First-principles data

formula; symmetry; theory; result
MnIrPdAl; I-4m2, no. 119; r²SCAN; "Mn-3d N(EF) per eV per Mn atom 0.080; Ir-5d N(EF) per eV per Ir atom 0.15; Pd-4d N(EF) per eV per Pd atom 0.092; Al-3p N(EF) per eV per Al atom 0.13"
YRh3In2; P-3m1, no. 164; r²SCAN; "R at λ = 450 nm 46 %; R at λ = 550 nm 48 %; R at λ = 633 nm 47 %; R at λ = 650 nm 48 %"